When thiogallate-type Al₂CdS₄ is calculated with r2SCAN+U, scaled to measurement, the Eem(Mn²⁺) from r²SCAN+U is 2.15 eV.